{"compound": "Hf3NiGe3", "space_group": "C2/m", "system": "(20-1) surface", "method": "the study of adsorption in BEEF-vdW (on RPBE's structures)", "spread of the adsorption energy of CO over BEEF-vdW's ensemble [eV]": 0.11}
{"compound": "Ba2 O6 Sb1 Tl1", "space_group": "Fm-3m", "method": "r2SCAN meta-GGA", "net moment [μB per atom]": 0.0}
{"compound": "Hf5 Si3", "space_group": "P6_3/mcm", "system": "B_i defect", "method": "r2SCAN meta-GGA", "binding energy of one added B atom [eV]": 1.25, "volume that one added B atom takes up [Å³]": 3.8, "change of the cell's net moment with one B atom added [μB]": 0.00}
{"compound": "bismuth oxytelluride(0 0 1) slab", "space_group": "I4/mmm", "method": "r2SCAN+rVV10", "remark": "may be polar", "surface energy [J/m²]": 1.2}
{"compound": "Ag2 Se3 Zr1", "space_group": "C2/m", "method": "r2SCAN, harmonic", "lowest optical phonon at Γ (negative if imaginary) by r2SCAN [cm⁻¹]": -16, "highest phonon at Γ without the LO shift by r2SCAN [cm⁻¹]": 252, "lowest phonon among the waves that double the cell (negative if imaginary) by r2SCAN [cm⁻¹]": -17, "most imaginary phonon (negative, or 0 if there is none) by r2SCAN [cm⁻¹]": -17, "top of the phonon spectrum by r2SCAN [cm⁻¹]": 266}
{"compound": "Ca1 Ga2 Te4", "space_group": "Cccm", "method": "r2SCAN meta-GGA", "shear modulus [GPa]": 16, "Young's modulus [GPa]": 40}
{"compound": "Ag2SnSe3", "space_group": "Cc", "system": "interstitial H", "method": "a hydrogen-like model (on r2SCAN+rVV10's band mass)", "remark": "a hydrogen-like estimate", "defect's deepest level, from the nearer band edge [eV]": 0.01, "defect's donor level, below the conduction-band bottom [eV]": 0.01}
{"compound": "Cu16MgHg7Ge8S32", "space_group": "Cm", "method": "r2SCANh", "net moment [μB per atom]": 0.0}
{"compound": "Au1 Pd72 Si23", "space_group": "P1", "method": "r2SCAN meta-GGA", "energy of formation [eV per atom]": -0.6}
{"compound": "Rb2 S3 Si1", "space_group": "C2/m", "method": "r2SCAN+rVV10", "density [g/cm³]": 2.81, "energy above competing phases [meV/atom]": -40, "cohesive energy [eV/atom]": 3.94}
{"compound": "C5 N3 Ti16", "space_group": "Cm", "method": "r2SCAN meta-GGA", "shear modulus [GPa]": 84, "Young's modulus [GPa]": 215}
{"compound": "Be1 Li1 Pd2(2 1 0) slab", "space_group": "Fm-3m", "method": "r2SCAN meta-GGA", "surface energy [J/m²]": 1.6}
{"compound": "thallium monosulfide(10-11) slab", "space_group": "R-3m", "method": "r2SCAN meta-GGA", "surface energy [J/m²]": 0.2}
{"compound": "Hf3 Se2", "space_group": "P6_3/mmc", "method": "r2SCAN meta-GGA", "energy of formation [eV per atom]": -1.1}
{"compound": "NbGaGe", "space_group": "Cmcm", "system": "(131) surface", "method": "r2SCAN+rVV10", "work function [eV]": 4.4}
{"compound": "K3 Li12 O16 Rb1 Si4", "space_group": "I4/m", "method": "r2SCAN meta-GGA", "bulk modulus [GPa]": 72}
{"compound": "Ag1 Pd1 Sc2", "space_group": "Fm-3m", "method": "r2SCAN meta-GGA", "volume [Å³ per atom]": 19}
{"compound": "Ti2C", "space_group": "Fd-3m", "system": "(100) surface", "method": "RPBE", "adsorption energy of O by RPBE [eV]": -3.34}
{"compound": "silver gallium telluride", "space_group": "I-42d", "method": "r2SCAN+rVV10", "net moment [μB per atom]": 0.0}
{"compound": "Ba15SrTi24O64", "space_group": "Cm", "method": "r2SCAN meta-GGA", "computed band gap [eV]": 3.1}
{"compound": "Al1 Ga2 In1 O6(1 0 0) slab", "space_group": "P-1", "system": "slab: large", "method": "the study of adsorption in HSE06 (starting from r2SCAN's structures)", "adsorption energy of OH by HSE06 [eV]": 2.39}
{"compound": "Sc3Ge4", "space_group": "Cmcm", "method": "revTPSS", "energy of formation [eV per atom]": -0.8}
{"compound": "Ir5 Ru1", "space_group": "Cmmm", "method": "r2SCAN meta-GGA", "volume [Å³ per atom]": 14}
{"compound": "Dy3Ag3Sb4", "space_group": "I-43d", "method": "the study of doping limits (r2SCAN, against HSE06's band edges)", "n-type doping limit below the conduction-band bottom [eV]": 0.34, "p-type doping limit above the valence-band top [eV]": -0.30}